Crystal	Symmetry	System	Theory	Remark	Result
P–O bond cleavage in PO(OH)2-OPO(OH)2 (a cluster model of phosphosilicate glass) by H3PO4 in aqueous solution	-	3 additional explicit H₂O, etchant at 1 mol L⁻¹, associative reaction path	ωB97M-V/C-PCM//B3LYP-D4	this method missed its lab check	ΔGRC relative to isolated reactants (T = 25 °C) -16.2 kJ mol⁻¹; relative Gibbs energy of TS1 (P-O bond forming and H transfer, 25 °C, separated reactants taken as zero) 85.7 kJ mol⁻¹; ΔGIM relative to the sum of the isolated reactants (adduct intermediate, T = 25 °C) 70.7 kJ mol⁻¹; G_rel of transition state 2 (H transfer and P–O bond rupture, 25 °C, zero at the isolated reactants) 67.3 kJ mol⁻¹; ΔG of the product complex vs. separated reactants (25 °C) -0.6 kJ mol⁻¹
amorphous oxide with a metal composition of In:Ga:Zn = 5:1:3	-	Zn atom (bonded to 4 O; 3.87 Å from the defect) at an O vacancy (charge +2; the missing O was bonded to 1 In, 1 Ga and 1 Zn; nearest metals Ga at 1.8 Å, Zn at 2.1 Å, In at 2.4 Å, Zn at 3.3 Å and In at 3.4 Å)	DFT (r2SCAN)	such values missed their lab check; a learned potential made the glass	⁶⁷Zn quadrupolar coupling constant C_Q -18.2 MHz; quadrupolar asymmetry parameter ηQ 0.80
P-4m2 phase of Si3Ge with arsenic substituted for 1.04% of its silicon atoms (3.8×10²⁰ dopants per cm³)	-	chemically ordered alloy, supercell of neutral dopants, mm2 dopant site with 2 Si and 2 Ge nearest neighbors, lattice constants from undoped r2SCAN, SOC not included	HSE06 on r2SCAN geometries	this method missed its lab check; another form is close in energy, and other methods may prefer it; the sampled k-points may miss some valleys	height of the Fermi level above the valence band top 1.176 eV; optical effective mass of electrons m*_opt 0.427 m₀; plasma energy Ep without background dielectric screening 1.10 eV
La_Zr substitution in the TiN(001)/amorphous ZrO2/TiN(001) sandwich containing 5.2 extra O per nm²	-	2.7 Å from the outermost electrode layer at interface 1, site with 1 N + 6 O nearest neighbours, areal density 8.6×10¹³ cm⁻²	DFT (r2SCAN)	one site in one model; only its sign was checked against measurements	change in the barrier to electrons at the gate electrode (positive when the effective work function goes up) 0.07 eV
β-gallium(III) oxide	-	pair made of a Ti atom occupying a Ga lattice site and an O vacancy, mean bond lengths 2.00 Å to the 6 O neighbours of the Ga site and 1.87 Å to the 3 Ga neighbours of the O site, net magnetization 1 μB at charge +2 and 0 μB at charge +1, metastable configuration of charge +2	HISS	one charge is never the lowest (negative U); the pair isn't bound at some charges; such values missed their lab check	ΔE_rel at q = +2, initial geometry q = +1 1.44 eV; S (q = +2, from the q = +1 geometry) 49; effective mode energy in charge state +2, one-dimensional +2/+1 configuration coordinate 25 meV; ΔE_rel at q = +1, initial geometry q = +2 1.56 eV; S (q = +1, from the q = +2 geometry) 45; effective mode energy in charge state +1, one-dimensional +2/+1 configuration coordinate 31 meV
alpha-quartz SiO2	P3221	S on O's site next to interstitial Na, charge 0, spin 1/2, about C1 symmetry, nucleus: O with 2 Si at 1.59 to 1.73 Å and 1 Na at 2.48 Å, 1.73 Å from the atom with the most spin	DD-PBE0 on HSE06 geometries	-	Fermi contact hyperfine coupling a_iso of ¹⁷O -118 MHz; anisotropic ¹⁷O hyperfine coupling constant b (A∥ = a + 2b) -18.0 MHz; ¹⁷O quadrupolar coupling constant CQ -4.73 MHz; Voronoi atomic spin population ρ 0.123 electrons
aluminum nitride	-	pair made of a Ge atom occupying an Al lattice site and a Sc atom occupying an Al lattice site, charge 0, spin 1/2, about C1 symmetry, nucleus: Sc with 4 N at 2.05 to 2.10 Å, part of the defect, 2.86 Å from the atom with the most spin	DD-PBE0 on HSE06 geometries	not checked against measurements; this charge is never the stable one	nuclear quadrupole coupling constant of ⁴⁵Sc -12.6 MHz
In-Zn-O in the amorphous phase (In:Zn at. ratio 2:1)	-	O atom (bonded to 3 In and 1 Zn; 2.74 Å from the defect) at interstitial H (charge +1; as a hydroxyl; nearest metals Zn at 2.4 Å, In at 2.5 Å, In at 2.6 Å, In at 2.7 Å and Zn at 2.8 Å)	DFT (r2SCAN)	not checked against measurements; a learned potential made the glass; without the cell's charged background, about 0.2 eV higher per unit of positive charge; with the core hole its sign may differ	O 1s BE shift (initial state only) vs. mean O BE of the defect-free film -0.20 eV; initial-state ΔBE(O 1s) vs. the same atom without the defect 0.12 eV
reaction Ru(EtCp)* + H* → Ru* + EtCpH* on Ru(10-15)	-	EtCpH: 1-ethylcyclopentadiene	harmonic transition-state theory on RPBE//rev-vdW-DF2	an adsorbate's ring lies on the surface, and has nearly left its metal; the saddle is only one stage's, and another may be higher; DFT didn't follow the whole path	log10 k_fwd (s⁻¹ per site, unit coverages) at 200 °C -4.5; log10 k_fwd (s⁻¹ per site, unit coverages) at 300 °C -1.3; log10 k_fwd (s⁻¹ per site, unit coverages) at 400 °C 1.0
In-Ga-O in the amorphous phase (In:Ga at. ratio 1:2)	-	O atom (neighbours Ga at 1.80 Å (which has 4 O), Ga at 1.83 Å (4 O), In at 2.22 Å (4 O); 3.0 Å from the defect) at an O vacancy (charge 0; the missing O was bonded to 1 In and 3 Ga; nearest metals In at 1.8 Å, Ga at 1.9 Å, Ga at 2.3 Å, Ga at 2.3 Å and Ga at 3.2 Å)	r2SCAN with half a core hole	such values missed their lab check; a learned potential made the glass	defect-induced shift of the same atom's O K-edge onset -0.66 eV; change in oxygen K-edge X-ray absorption centroid energy from that of the same atom without the defect 0.13 eV
a-InGaZnO4 obtained at a quenching rate of 3 K ps⁻¹	-	O atom (bonded to 3 In and 1 Ga; 3.32 Å from the defect) at interstitial H (charge +1; as a hydroxyl; nearest metals Zn at 2.3 Å, Zn at 2.4 Å, Zn at 2.5 Å, Ga at 2.6 Å and In at 2.9 Å)	DFT (r2SCAN)	such values missed their lab check; a learned potential made the glass; includes a lasting rearrangement of the glass	¹⁷O quadrupolar coupling constant C_Q -2.65 MHz; quadrupolar asymmetry parameter ηQ 0.52
Ga-Zn-O in the amorphous phase (Ga:Zn at. ratio 1:1)	-	O atom (bonded to 3 Ga; 3.59 Å from the defect) at interstitial H (charge -1; as H on metal; nearest metals Zn at 1.6 Å, Zn at 1.8 Å, Ga at 3.1 Å, Ga at 3.1 Å and Zn at 3.3 Å)	DFT (r2SCAN)	such values missed their lab check; a learned potential made the glass; usually not the lowest form at this charge	¹⁷O quadrupolar coupling constant C_Q 5.17 MHz; quadrupolar asymmetry parameter ηQ 0.09
β-silicon nitride	-	pair made of a C atom occupying a Si lattice site and a N vacancy, N site in a shell of 3 Si, mean radius 1.73 Å, charge states +1 and 0 with net moments of 0 μB and 1 μB respectively	DFT (r2SCAN)	such values missed their lab check	PL FWHM (0 K, electron capture, initial charge +1) 0.53 eV; emission linewidth at 0 K for hole capture by the 0 charge state 0.74 eV
oxidation of the germanium model compound Ge(OH)2F–GeH3 at its Ge–Ge bond by the HO2⁻ anion in water	-	1 M etchant, +3 explicit H2O, multi-step oxidation	r2SCAN-D4/SMD//B3LYP-D4	this method missed its lab check	ΔGRC relative to isolated reactants (T = 25 °C) -4.7 kJ mol⁻¹; G_rel of the 1st TS (forming Ge–O bond, 25 °C, zero at separated reactants) 4.3 kJ mol⁻¹; ΔGIM relative to the sum of the isolated reactants (adduct intermediate, T = 25 °C) -26.9 kJ mol⁻¹; G(TS2) − G(separated reactants) at 25 °C (TS2: Ge–O formation, Ge–Ge and O–O cleavage) 3.8 kJ mol⁻¹; ΔG of the product complex vs. separated reactants (25 °C) -396.4 kJ mol⁻¹
baddeleyite (zirconium dioxide)	-	Ru atom occupying a Zr lattice site, charge 0, spin 1, about C1 symmetry, nucleus: O with 1 Ru at 1.89 Å and 2 Zr at 2.11 to 2.21 Å, 1.89 Å from the atom with the most spin	DD-PBE0 on HSE06 geometries	-	Fermi contact hyperfine coupling a_iso of ¹⁷O -5.69 MHz; anisotropic ¹⁷O hyperfine coupling constant b (A∥ = a + 2b) 7.57 MHz; ¹⁷O quadrupolar coupling constant CQ -3.89 MHz; Voronoi atomic spin population ρ 0.172 electrons
monoclinic HfO2	P21/c	Al on Hf's site next to S on O's site, charge +3, on the O site with 3 Hf at 2.04 to 2.14 Å, atom: S with 2 O at 1.57 to 1.61 Å, 1 Al at 2.30 Å and 2 Hf at 2.68 to 3.32 Å, part of the defect	DFT (r2SCAN)	-	QTAIM atomic charge of S in the ground state 1.14 e
cubic InAl3P4	#215	Pt atom occupying an Al lattice site, alloy with an ordered atomic arrangement	DD-RSH-CAM	-	ZPL (h⁺ capture at q = -1) 1.32 eV; Franck–Condon shift for hole capture at charge -1 0.23 eV; average phonon energy for hole capture in charge state -1 33 meV; Huang–Rhys factor S (lower bound, hole capture, q = -1) 7.0; classical barrier ΔEb for non-radiative hole capture in the -1 charge state 1.32 eV; peak photon energy emitted if hole capture by the -1 charge state is radiative 1.10 eV
zircon (ZrSiO4)	-	Co in an interstitial position, using elemental reference phases for the atomic chemical potentials	hybrid DFT (HSE06)	a lower state may be missing; a hybrid suits this metal reservoir poorly; not checked against measurements	formation energy (EF = Eg/2) 1.88 eV; most stable charge state with the Fermi level at midgap 1 e; defect formation energy at the valence band maximum (q = +3) -5.58 eV; defect formation energy at the valence band maximum (q = +2) -4.47 eV; defect formation energy at the valence band maximum (q = +1) -1.34 eV; defect formation energy at the valence band maximum (q = 0) 4.27 eV
magnesium oxide	-	Rh atom occupying a Mg lattice site, charge -1, spin 1, about Oh symmetry, nucleus: Mg with 6 O at 1.97 to 2.12 Å, 4.25 Å from the atom with the most spin, mean of 6 alike	DD-PBE0 on HSE06 geometries	-	CQ(²⁵Mg) -7.01 MHz; Voronoi atomic spin population ρ 0.005 electrons
Si(111) surface with all other sites capped by H	-	band of the bend of SiH bonded to two Cl and Si (2 modes per cell) at the reacting site after the step SiHCl3(g) → SiHCl2* + Cl* (at two neighbouring top atoms (bare Si and bare Si)), cell area 1.2 nm²	DFT (PBEsol)	not checked against measurements; the product may have lower forms	infrared band strength per cell for out-of-plane polarisation 49 km/mol
cubic scandia	#206	Br atom occupying an O lattice site	hybrid DFT (HSE06)	a charge may not be stable; the host's gap may be too narrow; this method missed its lab check	(+/2+) double donor level above the valence band 0.62 eV; (+/2+) double donor level below the conduction band 5.09 eV
Gd-substituted polar orthorhombic HfO2 with Gd on 6.25% of cation sites and 1.56% of the O sites vacant to compensate it	-	Hf30Gd2O63 SQS (one configuration), (001) film strained biaxially by 0%, collective polarization reversal, anions crossing the cation planes, Pbcm-mediated	r2SCAN+rVV10	4f levels left out	cell volume per cation at the saddle point 32.90 Å³; calculated electronic band gap (at the transition state) 3.84 eV
outward O diffusion at Ir(100)	-	1.7 O nm⁻², initial state: lowest-energy site 2.15–4.3 Å deep, final state: lowest-energy site ≤ 2.15 Å deep	RPBE on rescaled rev-vdW-DF2 geometries	not checked against measurements; the real surface reconstructs, unlike this one; the saddle leads to a state with a displaced host atom; not the effective barrier, as the route passes a lower minimum that would trap the atom	energy of the saddle point relative to the starting site, without zero-point energy 0.70 eV
reaction Rh(EtCp)(cod)* → Rh(cyclo[C(CHCH3)CHCHCHCH])(cod)* + H* on Rh(111) precovered with 5.7 NH per nm²	-	1.57 nm² cell, cod: 1,5-cyclooctadiene	RPBE//rev-vdW-DF2	the reactant is unbound in this method, so this means little	energy barrier for the surface reaction from the adsorbed initial state 2.23 eV